Calculated properties

[DFT (r2SCAN)] Hf2SnAs3 (P-4m2), at the lattice parameters of Hf2GeAs3 (remark: doubtful): resistivity times mean free path, ρλ (along c) = 47.21 10⁻¹⁶ Ω m²
[DFT (r2SCAN)] LaMgAg2In2 (P-3m1), at the lattice parameters of SrMgAg2In2: resistivity times mean free path, ρλ (along c) = 17.88 10⁻¹⁶ Ω m²
[DFT (r2SCAN)] ScNb2Si (P4/mmm): resistivity times mean free path, ρλ (along c) = 13.99 10⁻¹⁶ Ω m²
[DFT (r2SCAN)] Rh2PdZn3 (P4/mmm): resistivity times mean free path, ρλ (along c) = 14.16 10⁻¹⁶ Ω m²
[DFT (r2SCAN)] Hf4CN (I-4m2): resistivity times mean free path, ρλ (along c) = 16.66 10⁻¹⁶ Ω m²
[r²SCAN+rVV10] CoNiCuAl3 (P3m1): resistivity times mean free path, ρλ (along c) = 14.76 10⁻¹⁶ Ω m²
[DFT (PBEsol)] BaGeSb (P-6m2), at the lattice parameters of BaGeAs: resistivity times mean free path, ρλ (along c) = 19.43 10⁻¹⁶ Ω m²
[DFT (r2SCAN)] MgNi2B2 (I4/mmm): resistivity times mean free path, ρλ (along c) = 7.387 10⁻¹⁶ Ω m²
[DFT (PBEsol)] AgAl5 (P-62m): resistivity times mean free path, ρλ (along c) = 5.354 10⁻¹⁶ Ω m²
[DFT (PBEsol)] TaV (P4/mmm), 3 + 3 superlattice: resistivity times mean free path, ρλ (along c) = 7.487 10⁻¹⁶ Ω m²
[DFT (r2SCAN)] NiGaAs (P4/nmm): resistivity times mean free path, ρλ (along c) = 13.26 10⁻¹⁶ Ω m²
[DFT (r2SCAN)] ZrGa2In (P4/mmm): resistivity times mean free path, ρλ (along c) = 11.19 10⁻¹⁶ Ω m²
[DFT (PBEsol)] Ti2GeO (R-3m): resistivity times mean free path, ρλ (along c) = 14.08 10⁻¹⁶ Ω m²
[DFT (r2SCAN)] Hf2NiGa (P4/mmm) (remark: doubtful: two programs disagree under PBEsol): resistivity times mean free path, ρλ (along c) = 11.58 10⁻¹⁶ Ω m²
[DFT (r2SCAN)] TiWNi2Zn2 (P-3m1): resistivity times mean free path, ρλ (along c) = 13.22 10⁻¹⁶ Ω m²
[DFT (PBEsol)] LaCuN (P4/nmm): resistivity times mean free path, ρλ (along c) = 8.961 10⁻¹⁶ Ω m²
[DFT (r2SCAN)] MgTiZr2C (P4/mmm): resistivity times mean free path, ρλ (along c) = 14.84 10⁻¹⁶ Ω m²
[DFT (r2SCAN)] SrAuZn2Ge (I4mm): resistivity times mean free path, ρλ (along c) = 13.00 10⁻¹⁶ Ω m²
[DFT (r2SCAN)] SrZn3Ga (I4mm): resistivity times mean free path, ρλ (along c) = 13.01 10⁻¹⁶ Ω m²
[DFT (r2SCAN)] La2CuO2 (I4/mmm): resistivity times mean free path, ρλ (along c) = 987.6 10⁻¹⁶ Ω m²
[DFT (PBEsol)] Ti2S (P63/mmc), at the lattice parameters of Zr2S: resistivity times mean free path, ρλ (along c) = 19.95 10⁻¹⁶ Ω m²
[DFT (r2SCAN)] Pt5Rh (P4/mmm): resistivity times mean free path, ρλ (along c) = 5.934 10⁻¹⁶ Ω m²
[DFT (r2SCAN)] BaY2O2 (I4/mmm): resistivity times mean free path, ρλ (along c) = 73.07 10⁻¹⁶ Ω m²
[DFT (r2SCAN)] YPdAlSi2 (I-4m2): resistivity times mean free path, ρλ (along c) = 18.93 10⁻¹⁶ Ω m²
[DFT (PBEsol)] TiPS (P4/nmm), at the lattice parameters of ZrPS: resistivity times mean free path, ρλ (along c) = 53.58 10⁻¹⁶ Ω m²
[DFT (r2SCAN)] Y3InN (Pm-3m), under biaxial strain of +1.5% in the (001) plane: resistivity times mean free path, ρλ (along c) = 24.11 10⁻¹⁶ Ω m², energy relative to the unstrained cell = 6.274 meV/atom, mean in-plane stress, positive in tension = 2.890 GPa
[DFT (r2SCAN)] CaCu2Au3 (P6/mmm): resistivity times mean free path, ρλ (along c) = 8.959 10⁻¹⁶ Ω m²
[DFT (PBEsol)] NbRu2 (P63/mmc), at the lattice parameters of MoRu2: resistivity times mean free path, ρλ (along c) = 8.532 10⁻¹⁶ Ω m²
[DFT (r2SCAN)] V3Mo2 (I4/mmm), at the lattice parameters of Ti3Mo2: resistivity times mean free path, ρλ (along c) = 9.503 10⁻¹⁶ Ω m²
[DFT (r2SCAN)] TiTaV2Ge2 (P4mm): resistivity times mean free path, ρλ (along c) = 28.45 10⁻¹⁶ Ω m²
[DFT (r2SCAN)] SrMg2AuGa (I4mm): resistivity times mean free path, ρλ (along c) = 12.53 10⁻¹⁶ Ω m²
[DFT (r2SCAN)] Rh4SiP (R-3m): resistivity times mean free path, ρλ (along c) = 7.193 10⁻¹⁶ Ω m²